Formula & Symmetry & Functional & net magnetization [μB per atom] \\
\hline
Zr$_{3}$AlO & Pm-3m & PBEsol & 0.0 \\
orthorhombic inverse perovskite Sr$_{3}$SiO & - & PBE & 0.0 \\
Ti$_{4}$FeSiSb$_{2}$ & I4/mcm & PBE & 0.0 \\
KAuF6 & R-3 & r2SCAN & 0.0 \\